First-principles data

[HSE03] In7N3P3As (space group Cm), Pb substituting for In (site 3 of 7), 1 in 14: density of states within about 0.4 eV of the Fermi level = 0.118 states/eV per atom
[N12] orthorhombic Ag₃Cu₂Pt₂ (space group Fmmm, No. 69): density of states within about 0.4 eV of the Fermi level = 0.385 states/eV per atom